First-principles data

compound & space group & method & result & lab value \\
\hline
W & - & revTPSS & effective isotropic shear modulus μ 167 GPa; aggregate Young's modulus 429 GPa; polycrystalline Poisson's ratio ν 0.286; elastic modulus C$_{11}$ 567 GPa; elastic modulus C$_{12}$ 217 GPa; elastic modulus C$_{13}$ 217 GPa & shear modulus = 161 GPa (bcc), Young's modulus = 407 GPa (bcc, 293 K), Poisson's ratio = 0.29 (bcc), C11 = 521 GPa (single crystal), C12 = 204.5 GPa (single crystal, 300 K, adiabatic) \\
beta-AgI & P63mc & r2SCAN meta-GGA & effective isotropic shear modulus μ 4.80 GPa; aggregate Young's modulus 13.6 GPa; polycrystalline Poisson's ratio ν 0.421; elastic modulus C$_{11}$ 35.2 GPa; elastic modulus C$_{12}$ 26.1 GPa; elastic modulus C$_{33}$ 39.6 GPa & shear modulus = 4.39 GPa (wurtzite, 298 K, Hill average of measured single-crystal constants, ultrasonic pulse), Young's modulus = 12 GPa (β), Poisson's ratio = 0.4 (β), C11 = 29.3 GPa (wurtzite, 298 K), C12 = 21.3 GPa (wurtzite, 298 K), C33 = 35.4 GPa (β, single crystal, 298 K, constant electric field) \\